compound & case & theory & remark & result \\
\hline
amorphous HfO$_{2}$ film with Ti$_{3}$AlC(001) top and bottom electrodes & interstitial H (0.9 Å outside the electrode's outer plane; nearest its centre are H at 0.0 Å, Al at 1.8 Å and Ti at 2.0 Å) in a stack & PBEsol on r2SCAN geometries & atoms' shifts narrowly missed their lab check; one small model of the interface; the stack's own moments are left out & Al 2p ΔBE due to the defect (initial state, single atom, r = 1.8 Å from the defect centre) -0.02 eV; initial-state contribution to the defect-induced Ti 2p binding-energy shift ΔE$_{B}$ of an individual atom 2.0 Å from the defect center (algebraically lower of 2 distinct shifts at that distance) -0.08 eV; defect-induced Ti 2p core-level binding energy shift (initial-state approximation, single atom at 2.0 Å from the defect centre, higher-valued of 2 groups there) 0.10 eV; O 1s ΔBE due to the defect (initial state, single atom, r = 2.4 Å from the defect centre) -0.19 eV; O 1s ΔBE due to the defect (initial state, single atom, r = 2.5 Å from the defect centre) -0.02 eV; O 1s ΔBE due to the defect (initial state, single atom, r = 2.7 Å from the defect centre) -0.08 eV \\
all-amorphous Al$_{2}$O$_{3}$-on-InGaZnO$_{4}$ stack & O vacancy with added 2 F (charge 0; 2.4 Å into the amorphous Al2O3 from the interface; nearest its centre are F at 1.8 Å, O at 1.8 Å and Al at 1.8 Å) in a stack & PBEsol on HSE06 geometries & atoms' shifts narrowly missed their lab check; one small model of the interface & initial-state contribution to the defect-induced Al 2p binding-energy shift ΔE$_{B}$ of an individual atom 3.1 Å from the defect center (algebraically lower of 2 distinct shifts at that distance) -0.20 eV; defect-induced Al 2p core-level binding energy shift (initial-state approximation, single atom at 3.1 Å from the defect centre, higher-valued of 2 groups there) -0.14 eV; O 1s ΔBE due to the defect (initial state, single atom, r = 3.4 Å from the defect centre) 0.15 eV; O 1s ΔBE due to the defect (initial state, single atom, r = 3.6 Å from the defect centre) 0.19 eV; initial-state contribution to the defect-induced O 1s binding-energy shift ΔE$_{B}$ of an individual atom 4.1 Å from the defect center (algebraically lower of 2 distinct shifts at that distance) -0.35 eV; defect-induced O 1s core-level binding energy shift (initial-state approximation, single atom at 4.1 Å from the defect centre, higher-valued of 2 groups there) 0.69 eV \\